Simulation summary

With r2SCAN meta-GGA, we obtain for V₂WFe in No. 123 an elastic constant (C66) of 47.8 GPa.